{"compound": "Hf-Zr-Pd compound Hf2ZrPd9", "space_group": "No. 123", "system": "Va_{Hf}^{0} center, pure-element reservoirs, 24-atom supercell", "method": "optB88-vdW", "remark": "doubtful: it includes the strain energy of another functional's geometry", "E_form [eV]": 3.74}
{"compound": "Au6Ag2Ge (gold silver germanide)", "space_group": "No. 65", "system": "Ag_{Au}^{0} center (next to 2 Ag, 7 Au and 2 Ge), pure-element reservoirs, 27-atom supercell", "method": "TM", "remark": "doubtful: it includes the strain energy of another functional's geometry", "E_form [eV]": -0.04}